First-principles data

According to HSE06, the (101) surface of Hf4InSn [P4/mcc] (8.6 Å film) (remark: doubtful: it includes the strain energy of another functional's geometry) has a surface energy σ of 1.59 J m-2.
At the LDA level, the monoclinic CsPdBr₃(1 1 0) surface [No. 15] (film 19.0 angstroms in thickness) (remark: doubtful: it includes the strain energy of another functional's geometry) shows a surface energy σ of 0.19 J m-2.
According to r²SCAN, the tetragonal SnCdSe₂(1 1 0) surface [No. 123] (film 5.8 angstroms in thickness) (remark: doubtful: it includes the strain energy of another functional's geometry) has a surface energy σ of 0.23 J m-2.
According to optPBE-vdW, the (001) surface of Pd2In [Pnma] (16.5 Å film) (remark: doubtful: it includes the strain energy of another functional's geometry) has a surface energy σ of 1.19 J m-2.
At the PBEsol level, the hexagonal ordered Ta₀.₅Nb₀.₅N(112̄0) surface [No. 187] (film 7.3 angstroms in thickness) shows a surface energy σ of 3.33 J m-2.
According to HSE06, the (110) surface of Ir3ZnGa2 [P4/mmm] (8.5 Å film) (remark: doubtful: it includes the strain energy of another functional's geometry) has a surface energy σ of 1.99 J m-2.
At the HISS level, the (111) surface of Cu3Ge [Pm-3m] (14.8 Å film) (remark: doubtful: it includes the strain energy of another functional's geometry) shows a surface energy σ of 0.97 J m-2.
According to r²SCAN, the tetragonal FeZn₂(1 1 0) surface [No. 139] (film 5.5 angstroms in thickness) has a surface energy σ of 1.56 J m-2.
According to PBEsol+SOC, the (100) surface of U2TlSe6 [Immm] (3.9 Å film) has a surface energy σ of 0.60 J m-2.
According to LDA, the orthorhombic Ga₂AlPAs₂(0 1 0) surface [No. 44] (film 5.9 angstroms in thickness) (remark: doubtful: it includes the strain energy of another functional's geometry) has a surface energy σ of 0.85 J m-2.
At the HSE06 level, the cubic barium silicide(0 0 1) surface (film 5.0 angstroms in thickness) (remark: doubtful: it includes the strain energy of another functional's geometry) shows a surface energy σ of 0.76 J m-2.
According to r²SCAN, the trigonal Ir₅Pd(101̄0) surface [No. 164] (film 4.7 angstroms in thickness) has a surface energy σ of 2.80 J m-2.